Computed values

Crystal	Symmetry	Theory	Result
ScMoF6	P4/mbm	PBE	maximum local magnetic moment 1.62 μB; μ_0M_s 0.00 T; magnetic energy difference ΔE = E_other − EFM (lowest-energy other order) -94 meV per magnetic atom
strontium lead cobalt oxide (Sr2Pb2CoO7)	No. 113	r2SCAN	maximum local magnetic moment 2.65 μB; μ_0M_s 0.00 T; spin polarization ratio at the Fermi energy (absolute value) 0.0 %; magnetic energy difference ΔE = E_other − EFM (lowest-energy other order) -12.4 meV per magnetic atom